DFT results

Task: estimate the r2SCAN with HSE06 band edges result for interstitial H in MgMoO4·H2O [P-1] (in the growth that favours it most).
Answer: E$_{form}$ at the VBM (q = +1) -2.38 eV, E$_{form}$ at the VBM (q = 0) 1.86 eV and E$_{form}$ at the VBM (q = -1) 6.75 eV

Q: What does r2SCAN+rVV10 give for MnSrSb$_2$(102) surface [P4/nmm] (MnSb-terminated, with Sr beneath)?
A: The Δz of surface Sb (positive away from the slab center) is 0.12 Å and the Δz of surface Mn (positive away from the slab center) is -0.26 Å.

Task: estimate the r2SCAN+rVV10 result for the (001) surface of NH4AlF4 [P42/mbc] (ending in half a plane of H over half a plane of N, half a plane of H and F, from the bulk band edges).
Answer: E$_{vac}$ − E$_{VBM}$ 6.4 eV

Task: estimate the r2SCAN+rVV10 with HSE06 band edges result for P on Se's site in BaSe2 [C2/c].
Answer: PL FWHM (300 K, hole capture, initial charge -1) 0.38 eV

Task: estimate the DFT (r2SCAN) result for the (010) surface of HfTiO4 [P-1] (ending in O over O and Ti, from the bulk band edges).
Answer: E$_{vac}$ − E$_{VBM}$ 7.9 eV

Task: estimate the DFT (r2SCAN) result for the (11-21) surface of YbZn2As2 [P-3m1] (ending in Zn over As).
Answer: scalar surface stress ½ Tr f (positive if tensile) 2.1 N/m

Q: What does hybrid DFT (HSE06) give for olivine Mn$_2$GeS$_4$(010) surface (S-terminated, with Mn beneath, from the bulk band edges)?
A: The electron affinity (EA) is 4.1 eV.

Q: What does r2SCAN with HSE06 band edges give for F on O's site in BaSi2O5 [Pnma] (site 8d at 0.09 0.04 0.76)?
A: The transition level (+/−) above E$_v$ is 5.04 eV and the transition level (+/−) below E$_c$ is 1.56 eV.